| Formula | System | Method | Remark | Result |
|---|---|---|---|---|
| supported Sn_6 cluster on SiC(0001) (4H polytype, one terminal H on every top Si site) | most stable configuration found, no reaction with the surface | DFT-PBEsol | the same calculation in r2SCAN+rVV10 missed its lab check; the program warned about an electronic state | binding energy per atom relative to free atoms (positive = bound) 2.93 eV |
| Ca-doped layered hexagonal ZnS (8.33% of cation sites, layers held flat) | stress-free, Zn₄₄Ca₄S₄₈ SQS supercell, one configuration | r2SCAN+rVV10 | not checked against measurements | relative energy with respect to the wurtzite phase 288.7 meV per formula unit |
| reaction MoCp(CO)2(NO)(g) + 29/10 CH3OH(g) → Mo(s) + 4/5 CpH(g) + 59/10 HCHO(g) + 1/2 N2(g) | - | ωB97M-V with measured sublimation enthalpies | this method missed its lab check | enthalpy of reaction at 298 K 2.05 eV |
| alpha-quartz SiO₂ | Zr_Si-B_Si pair, charge 0, spin 1/2, about C1 symmetry, nucleus: B with 4 O at 1.40 to 1.49 Å, part of the defect, 1.48 Å from the atom with the most spin | DFT-HSE06 | - | e²qQ/h for ¹¹B 1.04 MHz; asymmetry parameter η 0.59; spin density integrated over the atom's Voronoi cell -0.015 electrons; Ns↑ − Ns↓ in the atom's PAW sphere -0.005 electrons; local p-channel spin population (PAW-sphere projection) -0.011 electrons |